Calculations on a neutral vacant S site (VS) in a sheet of ZrS2 (36-atom cell) with DFT-PBEsol yield a thickness d from the bottommost to the topmost atom of 3.132 Å, an average outward relaxation of the first-neighbor shell around the defect of 0.392 Å and a maximum atomic displacement in the host lattice of 0.392 Å. With DFT-PBE, we obtain for a substitutional P impurity at the Se site (PSe) (next to 3 Sb) in a sheet of InSbSe3 (16.7% P) a thickness d from the bottommost to the topmost atom of 6.835 Å, a ⟨dNN⟩ (dopant site, 3-fold coordination) of 2.645 Å and a relative change in area per atom of -4.187 %. With DFT (LDA), we obtain for a substitutional Re impurity at the Mo site (ReMo) in a sheet of MoTe2 (8.33% Re) a thickness d from the bottommost to the topmost atom of 3.623 Å, a ⟨dNN⟩ (dopant site, 6-fold coordination) of 2.653 Å and a relative change in area per atom of 0.551 %. With DFT-PBE, we obtain for a neutral Pb vacancy in a sheet of PbCdTe2 (36-atom cell) a thickness d from the bottommost to the topmost atom of 5.675 Å, an average outward relaxation of the first-neighbor shell around the defect of -0.226 Å and a maximum atomic displacement in the host lattice of 0.483 Å.